formula & symmetry & method & calculated band gap [eV] \\
\hline
ZrTaC₂ & P4/mmm, tetragonal & GGA-PBEsol & 0.00 \\